Calculated properties

Ti2CoCu (P4/mmm), +2% uniaxial strain along [100], other dimensions held by revPBE → density of states within about 0.2 eV of the Fermi energy 1.165 states/eV per atom, average Fermi velocity 2.627 10⁵ m/s
CrFeHgZn (P4mm) by RPBE (remark: not the ground state; doubtful: it relaxed to a cell whose proportions differ from the given one's by over 8%) → density of states within about 0.2 eV of the Fermi energy 0.610 states/eV per atom, average Fermi velocity 3.091 10⁵ m/s, degree of spin polarisation around E$_{F}$ -35.98 %, maximum local spin moment 3.467 Bohr magnetons
Sc$_{2}$FeAlO$_{6}$ (P4/mmm), at 12 gigapascals by PBE → density of states within about 0.2 eV of the Fermi energy 0.299 states/eV per atom, degree of spin polarisation around E$_{F}$ -77.71 %, maximum local spin moment 1.074 Bohr magnetons
ReZn (Pm$\bar{3}$m), at the lattice parameters of MnZn by rSCAN → density of states within about 0.2 eV of the Fermi energy 0.900 states/eV per atom, average Fermi velocity 5.524 10⁵ m/s
AgCd (Pm-3m) by PBE → density of states within about 0.2 eV of the Fermi energy 0.267 states/eV per atom, average Fermi velocity 14.91 10⁵ m/s, unscreened plasma energy averaged over polarisation directions 8.969 eV, ρ × λ (directional average) 9.284 10⁻¹⁶ Ω m²
NiSi (Pmmn), -2.4% biaxial strain in the (100) plane by RPBE → density of states within about 0.2 eV of the Fermi energy 0.278 states/eV per atom, average Fermi velocity 5.706 10⁵ m/s
hexagonal antiperovskite NaBa$_{3}$N, applied [0001]–[1$\bar{1}$00] shear of +1.5% by r²SCAN → density of states within about 0.2 eV of the Fermi energy 0.673 states/eV per atom, strain energy 0.018 meV atom⁻¹, shearing stress (τ) 0.018 GPa
W$_{3}$Ge$_{2}$Si$_{4}$ (Cm), at 8 gigapascals by LDA → density of states within about 0.2 eV of the Fermi energy 0.116 states/eV per atom
Mn4H5 (P-42m), on the lattice of Ti4H5 by LDA → density of states within about 0.2 eV of the Fermi energy 0.406 states/eV per atom, degree of spin polarisation around E$_{F}$ -38.67 %, maximum local spin moment 3.125 Bohr magnetons
Au2Zn (Fd-3m), on the lattice of Au2Pb by PBEsol → density of states within about 0.2 eV of the Fermi energy 0.313 states/eV per atom
Zr$_{2}$S$_{3}$Te (P3m1) by LDA → density of states within about 0.2 eV of the Fermi energy 0.448 states/eV per atom
LiIn (R$\bar{3}$m) by PBEsol → density of states within about 0.2 eV of the Fermi energy 0.448 states/eV per atom
NbV$_{2}$W$_{3}$ (Cmmm) by LDA (remark: doubtful: the k-mesh, or the interpolation on it, may be too coarse) → density of states within about 0.2 eV of the Fermi energy 0.744 states/eV per atom
Cu (Fm-3m) by RPBE → density of states within about 0.2 eV of the Fermi energy 0.292 states/eV per atom, average Fermi velocity 10.96 10⁵ m/s
Ru$_{2}$Ni (P$\bar{3}$m1) by RPBE → density of states within about 0.2 eV of the Fermi energy 1.438 states/eV per atom, average Fermi velocity 3.577 10⁵ m/s
Mo (Im$\bar{3}$m) by PBE → density of states within about 0.2 eV of the Fermi energy 0.633 states/eV per atom, average Fermi velocity 7.715 10⁵ m/s, VRH shear modulus G 119.5 GPa, VRH Young's modulus 310.5 GPa, elastic stiffness coefficient c$_{11}$ 458.0 GPa, elastic stiffness coefficient c$_{12}$ 157.6 GPa; vs measured: shear modulus 122.9 GPa, Young's modulus 330 GPa (annealed), C11 465 GPa (bcc, single crystal), C12 176 GPa (single crystal, 293 K, ultrasonic)
ZrSb2 (Fddd), -0.75% biaxial strain in the (100) plane by PBE → density of states within about 0.2 eV of the Fermi energy 0.655 states/eV per atom, ⟨σ$_{∥}$⟩ (tension positive) -1.283 GPa
MgCrO$_{2}$ (R$\bar{3}$m) by PBEsol (remark: not the ground state; doubtful) → density of states within about 0.2 eV of the Fermi energy 0.442 states/eV per atom, degree of spin polarisation around E$_{F}$ -26.34 %
Ge$_{2}$SbGaTe$_{5}$ (P3m1), -0.5% biaxial strain parallel to (0001) by LDA → density of states within about 0.2 eV of the Fermi energy 0.284 states/eV per atom
MoCoCuAl6 (I4mm) by PBEsol → density of states within about 0.2 eV of the Fermi energy 0.448 states/eV per atom
WMoN$_{2}$ (Pmm2), uniaxial strain ∥ [001]: -3.6% by LDA (VWN) → density of states within about 0.2 eV of the Fermi energy 0.499 states/eV per atom, average Fermi velocity 5.661 10⁵ m/s
TiNbO$_{4}$ (I$\bar{4}$m2), +1.6% [110] uniaxial strain, lateral dimensions fixed by PBEsol → density of states within about 0.2 eV of the Fermi energy 0.631 states/eV per atom, degree of spin polarisation around E$_{F}$ 54.40 %, maximum local spin moment 0.358 Bohr magnetons, strain energy 2.537 meV atom⁻¹, uniaxial stress (+ tensile, − compressive) 4.554 GPa
Li2PbSi (P63/mmc) by revPBE (remark: doubtful) → density of states within about 0.2 eV of the Fermi energy 0.362 states/eV per atom
AuTlO$_{2}$ (R$\bar{3}$m) by PBE → density of states within about 0.2 eV of the Fermi energy 0.318 states/eV per atom, average Fermi velocity 3.214 10⁵ m/s